Al₃AgLa₂Ge₄ (#115)
functional: r2SCAN meta-GGA
Bader volume averaged over La sites: 23.3 Å3
Bader volume averaged over Ag sites: 20.9 Å3
Bader volume averaged over Al sites: 11.0 Å3
Bader volume averaged over Ge sites: 27.9 Å3

Zn₂Rh₄MgSi (#123)
functional: r2SCAN meta-GGA
Bader volume averaged over Mg sites: 4.9 Å3
Bader volume averaged over Rh sites: 17.4 Å3
Bader volume averaged over Zn sites: 10.7 Å3
Bader volume averaged over Si sites: 10.5 Å3